Calculated properties

According to DFT-PBEsol, the band of the O-H stretch of OH bonded to Hf and Si (one mode per cell) at the reacting site after the step O-H* + Hf(OMe)4 → O-Hf(OMe)3* + MeOH on hydroxylated α-cristobalite SiO2(101) (single silanols, 4.9 OH/nm²) (1.6 nm² cell) (remark: not checked against measurements; the product may have lower forms; rough, from few k-points) has an IR band intensity per simulation cell (sum over both field directions parallel to the surface) of 200 km/mol.

According to DFT-PBEsol, the band of the bend of SiH bonded to three Si (2 modes per cell) at the reacting site after the step SnH4(g) → SnH3* + H* (at the two atoms of one dimer (bare Si and bare Si)) on clean Si(001)-2×1 (2.4 nm² cell) (remark: not checked against measurements; the product may have lower forms) has an infrared band strength per cell for out-of-plane polarisation of 1.6 km/mol.